Q: What does SevenNet-0 (machine-learned potential) give for La₂Cu₂O₅ [C2/m, monoclinic]?
A: The formation energy is -2.19 eV/atom.

Q: What does r2SCAN give for P on the Sb site in SrYSb [I4/mmm, tetragonal] (25% P doping)?
A: The density of states within about 0.4 eV of the Fermi level is 0.918 states/eV per atom.